Simulation summary

formula	symmetry	system	method	IP [eV]
orthorhombic SiGe	No. 69	(001) face, 14.6-Å-thick slab passivated with hydrogen	r²SCAN	4.39
monoclinic In₃Ga₃SSe₅	No. 8	freestanding sheet, 1 layer thick	mBEEF	6.28
monoclinic CsC₂N₅	No. 15	(001) face, 15.0 Å thick film	r²SCAN	6.83
orthorhombic Cs₂PdBi₂	No. 63	(010) face, 7.6 Å thick film	HSE	2.62
Li3SbNi2O6	C2/m	(010) surface, 8.9 Å film	r2SCAN+rVV10	5.26
BiAlO3	Pcca	(001) surface, 14.7 Å film	SOGGA	5.41
orthorhombic Mg₂SSe	No. 59	(010) face, 5.3 Å thick film	SCAN	5.53
MgPb4S4Se	Imm2	(100) surface, 8.1 Å film	GGA-PBEsol	4.54